DFT results

At the RPBE level, S in fcc Cu (at the Σ5 (001) twist GB) (1.56 solutes per nm² of boundary) (remark: the same calculation in r2SCAN missed its lab check) shows a ΔE_seg of the lowest-energy segregation site vs. the most stable bulk Cu site (negative = favourable) of -0.58 eV.